Crystal & Symmetry & Method & Average distance from the O site to its first coordination shell [Å] \\
\hline
C$_{6}$H$_{12}$N$_{2}$O$_{4}$Sn & C2/c & rVV10 & 1.302 \\
SnGeO3 & P21/c & r2SCAN+rVV10 & 1.764 \\
H3PO4 & Cm & r2SCAN+D3(BJ) & 1.108 \\
Ba$_{2}$SiOSe$_{3}$ & P2$_{1}$/m & hybrid DFT (HSE06) & 1.593 \\